With r2SCAN + T-matrix, we obtain for Fe_C in C (Fd-3m, No. 227) (neutral) (remark: not checked against measurements) a lowest phonon resonance frequency (sharp or broad resonance) in the scattering phase shifts of 8.9 THz.
Calculations on K on Ga's site in β-Ga2O3 (C2/m) (octahedral Ga site, charge -2) with r2SCAN + T-matrix (remark: not checked against measurements; the defect's scattering is probably a little low; a charged defect's resonance can depend on the cell's size) yield a lowest phonon resonance frequency (sharp or broad resonance) in the scattering phase shifts of 2.7 THz.
With r2SCAN + T-matrix, we obtain for Fe_Si in β-Si3N4 (charge -1, 5 unpaired electrons) (remark: not checked against measurements; the defect's scattering is probably a little low; a charged defect's resonance can depend on the cell's size; leaves out scattering by the defect's spin or reorientation; this method makes the pure crystal's conductivity far too high) a lowest phonon resonance frequency (sharp or broad resonance) in the scattering phase shifts of 5.3 THz.
Calculations on interstitial As in 3C-SiC (F-43m) (charge +5) with HSE06 (partly with r2SCAN force constants) + T-matrix (remark: not checked against measurements; the defect's scattering is probably a little low; a charged defect's resonance can depend on the cell's size) yield a lowest phonon resonance frequency (sharp or broad resonance) in the scattering phase shifts of 6.8 THz.
Calculations on Fe_B in c-BN (charge +1) with HSE06 (partly with r2SCAN force constants) + T-matrix (remark: not checked against measurements; the defect's scattering is probably a little low; a charged defect's resonance can depend on the cell's size; from a small supercell, whose images affect the defect strongly) yield a lowest phonon resonance frequency (sharp or broad resonance) in the scattering phase shifts of 8.1 THz.
Calculations on F_P in zinc-blende BP (F-43m, No. 216) (charge -1, 1 unpaired electron, F relaxed off the site) with HSE06 (partly with r2SCAN force constants) + T-matrix (remark: not checked against measurements; leaves out scattering by the defect's spin or reorientation; from a small supercell, whose images affect the defect strongly) yield a lowest phonon resonance frequency (sharp or broad resonance) in the scattering phase shifts of 4.6 THz.
Calculations on Re_Mg in MgO (charge +2, 3 unpaired electrons) with r2SCAN + T-matrix (remark: not checked against measurements; the defect's scattering is probably a little low; a charged defect's resonance can depend on the cell's size; leaves out scattering by the defect's spin or reorientation) yield a lowest phonon resonance frequency (sharp or broad resonance) in the scattering phase shifts of 4.4 THz.
Calculations on Ca_In in ZnInGaO4 (R3m, No. 160) (ordered model, charge -1) with r2SCAN + T-matrix (remark: not checked against measurements; the defect's scattering is probably a little low; a charged defect's resonance can depend on the cell's size; the real, disordered material conducts heat much less well) yield a lowest phonon resonance frequency (sharp or broad resonance) in the scattering phase shifts of 3.0 THz.
Calculations on P_B in c-BAs (neutral) with PBEsol (partly with r2SCAN force constants) + T-matrix (remark: not checked against measurements; rough, as its electronic state depends on the k-points; the force constants are rough) yield a lowest phonon resonance frequency (sharp or broad resonance) in the scattering phase shifts of 2.3 THz.